Zn2Sb2O7 (space group C2/m), +2.4% uniaxial strain along [001] by PET-OMat-S (machine-learned potential) => cell volume per atom 15.2 Å³ per atom
IrRhCoCu (space group P3m1), spins parallel by r²SCAN => net magnetization 0.83 μ_B/atom